SnSi₄CGe₄ (space group P1, No. 1) by PET-MAD-S 1.6 (machine-learned potential) → ΔHf 0.12 eV/atom
AlBiS2 (space group R-3m) by DFT-PBEsol → ΔHf -0.81 eV/atom
CaCuSn (space group P-62m) by DFT-PBEsol → ΔHf -0.42 eV/atom
Pd4Ni5 (space group I4/mmm) by hybrid DFT (HSE06) (remark: doubtful: it includes the strain energy of another functional's geometry) → ΔHf -0.16 eV/atom
Y₆BSe₃S₂ (space group C2/m, No. 12) by rev-vdW-DF2 (remark: doubtful: it includes the strain energy of another functional's geometry) → ΔHf -1.84 eV/atom
ordered Hf₀.₅Zr₀.₅ZnGa₂ (space group I4/mmm, No. 139) by optB88-vdW (remark: doubtful: it includes the strain energy of another functional's geometry) → ΔHf -0.41 eV/atom
Al3GaTi2O10 (space group Cm) by DFT-PBEsol → ΔHf -2.94 eV/atom
Mn2FePtNi8 (space group Cm) by hybrid DFT (HSE06) (remark: doubtful: it includes the strain energy of another functional's geometry) → ΔHf -0.32 eV/atom
HfTaSe2Te2 (space group C2/m), sheet, 1 layer by r2SCAN+D3(BJ) → ΔHf -0.81 eV/atom
HfNiSi₂ (space group P4/nmm, No. 129) by DFT (r2SCAN) → ΔHf -0.62 eV/atom
ScTiCo4Ga6 (space group Amm2) by SCAN+rVV10 → ΔHf -0.36 eV/atom
BaMg₂Bi₂ (space group I4/mmm, No. 139) by DFT (r2SCAN) → ΔHf -0.77 eV/atom
Bi₃As₅Te₆ (space group Pm, No. 6) by SG4 → ΔHf -0.03 eV/atom
ZrCoSi (space group Pnma, No. 62) by DFT (LDA) (remark: doubtful: it includes the strain energy of another functional's geometry) → ΔHf -0.95 eV/atom
LaNi₂PN (space group Cmcm, No. 63) by DFT-PBEsol → ΔHf -0.96 eV/atom
1T-titanium(IV) telluride (space group P-3m1, No. 164) by DFT (LDA) → ΔHf -0.76 eV/atom [observed: formation enthalpy = -0.736 eV/atom]
InAl₂As₂Sb (space group I-4m2, No. 119) by DFT (LDA) (remark: doubtful: it includes the strain energy of another functional's geometry) → ΔHf -0.28 eV/atom
Sc₄WRu₅ (space group P4/mmm, No. 123) by SevenNet-l3i5 (machine-learned potential) → ΔHf -0.51 eV/atom
InGaTe₃ (space group Cc, No. 9) by DFT (r2SCAN) → ΔHf -0.43 eV/atom
ordered In₀.₇₅Al₀.₂₅Sb₀.₃₇₅P₀.₃₇₅As₀.₂₅ (space group Cm, No. 8) by PET-OMAD-S+D3(BJ) (machine-learned potential) → ΔHf -0.08 eV/atom
Zr₅IrGa₂ (space group I4/mmm, No. 139) by r2SCAN+rVV10 (remark: doubtful: it includes the strain energy of another functional's geometry) → ΔHf -0.49 eV/atom
Cd4Pt4SiGe3 (space group Pm) by DFT (r2SCAN) → ΔHf -0.35 eV/atom
MnCu₃Te₄ (space group P-43m, No. 215) by DFT-PBEsol → ΔHf -0.07 eV/atom
Sr5N2Se2 (space group C2/m) by vdW-DF-cx (remark: doubtful: it includes the strain energy of another functional's geometry) → ΔHf -1.48 eV/atom